Calculated properties

Compound & Symmetry & System & Theory & Remark & Result \\
\hline
aluminium nitride & No. 186 & ordered alloy with Mn substituting for 1 of 8 Al atoms, wurtzite structure, neutral Al7MnN8 cell of symmetry P3m1 & r2SCAN meta-GGA & good to about 1 Å³ & solute-induced change in volume ΔV per atom of manganese, referenced to the pure matrix 2.9 Å3 \\
B1 magnesia & - & Sc substitutional on Mg (ScMg), net spin 0 μB at charge +1 and 1 μB at charge 0 & HISS & - & total mass-weighted distortion ΔQ (+1/0) 1.16 amu^½ Å; maximum ionic displacement between the +1 and 0 charge states 0.12 Å \\
RP Sr$_{5}$Ti$_{4}$O$_{13}$ & - & (001) film clamped to the lattice of LaNiO3, space group Ccce & DFT-LDA & not checked against measurements & calculated bandgap 2.1 eV \\
ZrSSe/ZrSe$_{2}$ heterobilayer (top/bottom) in AbC/AcB stacking, upper layer Se-Zr-S bottom to top & - & sites lettered from the bottom, anions in capitals, strained to a common lattice & r2SCAN+rVV10 & not checked against measurements & valence band maximum at the Γ point with respect to the top-surface vacuum level -5.785 eV; fraction of the VBM state localized on layer 1 from the bottom 99 %; fraction of the VBM state localized on layer 2 from the bottom 1 %; vacuum-aligned CBM at M (top-side vacuum reference) -5.095 eV; wavefunction weight on layer 1 from the bottom at the conduction band edge E$_{c}$ 0.00 %; wavefunction weight on layer 2 from the bottom at the conduction band edge E$_{c}$ 100 % \\
amorphous Si$_{2}$N$_{2}$O with 1.7 × 10¹⁴ NH$_{2}$/cm², 3.4 × 10¹⁴ OH/cm² and 3.4 × 10¹⁴ NH/cm² & - & etch step (*O)SiF3 + HF(g) → *OH + SiF4(g) (HF breaking the last Si-O back bond, with a neighbouring group of the surface as the proton's relay; once the site has reacted with 2 HF; the site also has a dative bond to *NH2), at the Si that starts bonded to F at 1.64, F at 1.64, F at 1.67, N at 1.74 and O at 1.77 Å, whose 1.77 Å bond breaks, 1.18 nm² cell & r2SCAN+rVV10 & this method missed its lab check on barriers; a higher saddle may lie on the way; its edge-sharing tetrahedra may be unusually reactive; one patch of a glass that a learned potential made; one site of one small amorphous model; other bonds change too; the reference surface relaxed to a lower form; the surface is metastable, as it has a lower form & energy barrier from the adsorbed reactants to the transition state 1.35 eV; transition-state energy relative to the separated reactants 0.48 eV; transition-state energy relative to the adsorbed products 1.04 eV \\
VN & P-6m2 & Ga on N's site, rich limits set by the pure elements or spontaneous vacancies, ignoring other compounds & r2SCAN meta-GGA & not checked against measurements & defect formation energy of dissolved Ga, V-rich chemical potentials, bulk Ga reference 6.38 eV; defect formation energy of dissolved Ga, N-rich chemical potentials, bulk Ga reference 9.09 eV \\
amorphous mixed oxide of indium, gallium and zinc in the atomic proportions 1:2:1 & - & Zn atom (bonded to 4 O; 3.25 Å from the defect) at an O vacancy (charge +2; the missing O was bonded to 2 Ga and 1 Zn; nearest metals Ga at 1.9 Å, Zn at 2.3 Å, Ga at 2.6 Å, Zn at 3.2 Å and Zn at 3.2 Å) & r2SCAN meta-GGA & such values missed their lab check; a learned potential made the glass; the sign means little, as η is near 1 & electric quadrupole interaction constant C_Q(⁶⁷Zn) 27.9 MHz; asymmetry parameter of the nuclear quadrupole interaction 1 \\
amorphous In2O3 & - & reaction In-O + H2S → In-SH + H-O of one molecule with one In-O bond, mean over 3 typical bonds & r2SCAN on r2SCAN+rVV10 geometries & the same calculation in r2SCAN+rVV10 missed its lab check on reaction energies; a learned potential made the glass; the search is unsure in glasses with a metal; many such bonds gave no path; at some sites the attacked bond doesn't fully break; at some sites it includes a lasting rearrangement of the glass & ΔE$_{rxn}$ (vs. free molecule + empty glass, negative = favourable) 2.70 eV \\
hydrogen-terminated germanium (111) with one Ge-H bond per top-layer atom & - & etch step (*Ge)GeF3 → *GeF + GeF2(g) (GeF2 leaving; once the site has reacted with 2 HF), 1.25 nm² cell & r2SCAN+rVV10 & - & change Δp in the outward component of the cell's electric dipole moment from the starting surface to the activated complex -0.33 e Å; Hirshfeld atomic charge q(F) of the reacting atom at the TS -0.25 e \\
bare (110)-oriented InP surface & - & recoil ejection of P from the surface, kick 50° from the outward normal at a random open azimuth to the P atom, which has 3 P-In bonds to the surface and lies 0.01 Å below the highest atom, 1.47 nm² cell at 0 K, one trajectory after a recoil of 6.967 eV & r2SCAN molecular dynamics & - & normal component of the P kinetic energy after 12.78 fs 2.76 eV; normal component of the P kinetic energy after 24.53 fs 2.97 eV; normal component of the P kinetic energy after 37.75 fs 2.35 eV; normal component of the P kinetic energy after 50.39 fs 1.67 eV; normal component of the P kinetic energy after 67.21 fs 0.97 eV; normal component of the P kinetic energy after 92.42 fs 0.48 eV \\
bare β-Si3N4(10-10) & - & recoil ejection of Si from the surface, kick along the outward normal to the Si atom, which has 4 Si-N bonds to the surface and lies 0.55 Å below the highest atom, 1.32 nm² cell at 0 K & r2SCAN+rVV10 on r2SCAN geometries & not checked against measurements & unrelaxed removal energy of neutral Si (all atoms fixed) 13.64 eV \\
SiH$_{3}$SiH$_{2}$SiH$_{2}$(ads) on TaSi$_{2}$(10$\bar{1}$2) with Si termination and a precoverage of 11.8 Si/nm² & - & 1.53 nm² cell & optB88-vdW//rev-vdW-DF2 & the same calculation in rev-vdW-DF2 missed its lab check on clean surfaces & formation energy relative to SiH$_{4}$(g) and H$_{2}$(g) -1.10 eV \\